Calculated properties

Within r2SCAN, strontium copper oxide (Sr2Cu2O5) (space group P4/mmm, #123) is found to have a formation energy per atom of -1.71 eV per atom. scandium thiophosphate (space group P-1, #2) was studied in r2SCAN+rVV10, where its formation energy per atom equals -1.09 eV per atom.